Mo8Ta2W (#12)
functional: PBEsol+DMFT
largest paramagnetic-state d-shell local moment at long times: 0.070 Bohr magnetons
largest instantaneous d-shell magnetic moment: 1.744 Bohr magnetons
quasiparticle mass renormalization: 1.072

Nb2WMo6 (C2/m)
functional: r²SCAN
shortest interatomic distance: 2.736 Å